Computed values

LDA run on ordered Si0.375Ge0.625 (Cm) (remark: doubtful: it includes the strain energy of another functional's geometry) finished: ΔE_mix vs. P63/mmc Si and P63/mmc Ge = 16.66 meV per atom
BLYP run on Si7Ge (Cm) finished: ΔE_mix vs. P63/mmc Si and P63/mmc Ge = 11.23 meV per atom